DFT results

With r²SCAN, we obtain for tetragonal AgYPo2 (P4/mmm) a density ρ of 8.224 g/cc and a ⟨d_NN⟩ of 3.136 Å.